DFT results

| crystal | system | theory | remark | ΔE_B(Ga 1s, initial state) with respect to the pristine-film Ga average [eV] | Ga 1s binding energy shift without final-state effects, relative to the same atom in the absence of the defect [eV] |
|---|---|---|---|---|---|
| amorphous Ga-Zn oxide (Ga:Zn = 5:1) | Ga atom (bonded to 4 O; 3.74 Å from the defect) at interstitial H (charge +1; as a hydroxyl; nearest metals Ga at 2.4 Å, Ga at 2.5 Å, Ga at 2.9 Å, Ga at 3.1 Å and Zn at 3.3 Å) | r2SCAN | not checked against measurements; a learned potential made the glass; without the cell's charged background, about 0.2 eV higher per unit of positive charge; with the core hole its sign may differ | 0.04 | -0.01 |
| gallium zinc oxide (amorphous, 2 Ga per 1 Zn) | Ga atom (with a share of the trapped electrons; neighbours O at 1.87, 1.94 and 1.95 Å; nearest metal Zn at 2.33 Å; 5.92 Å from the defect) at interstitial H (charge -1; as a hydroxyl; nearest metals Zn at 2.3 Å, Ga at 2.4 Å, Zn at 2.9 Å, Ga at 2.9 Å and Ga at 3.1 Å) | r2SCAN | not checked against measurements; a learned potential made the glass; metals trap two of the electrons; includes a lasting rearrangement of the glass; without the cell's charged background, about 0.2 eV higher per unit of positive charge; with the core hole its sign may differ | -0.53 | -0.76 |
| amorphous InGaZnO_x (In/Ga/Zn molar ratio 1/4/1) | Ga atom (bonded to 4 O; 3.35 Å from the defect) at an O vacancy (charge 0; the missing O was bonded to 1 In and 2 Ga; nearest metals Ga at 1.3 Å, In at 1.9 Å, Ga at 2.0 Å, Zn at 3.3 Å and Ga at 3.4 Å) | r2SCAN | not checked against measurements; a learned potential made the glass; with the core hole its sign may differ | -0.19 | -0.04 |
| Ga2O3 (amorphous) | Ga atom (bonded to 5 O; 3.68 Å from the defect) at an O vacancy holding two H (charge 0; as two H on metals; the missing O was bonded to 3 Ga; nearest metals Ga at 1.8 Å, Ga at 1.9 Å, Ga at 2.0 Å, Ga at 2.8 Å and Ga at 3.2 Å) | r2SCAN | not checked against measurements; a learned potential made the glass; with the core hole its sign may differ | 0.15 | -0.05 |